Simulation summary

A two-dimensional (2D) nanosheet of MoO₂Br₂ (under an in-plane biaxial strain of -0.5%) was studied in optB88-vdW, where its electron affinity (EA) equals 6.0 eV.
Within r2SCAN, NbTi₃Si₂Ge₂ (Pmm2, #25) (under biaxial strain of +1.6% in the (001) plane, other dimensions fixed) is found to have a theoretical E_gap of 0.0 eV.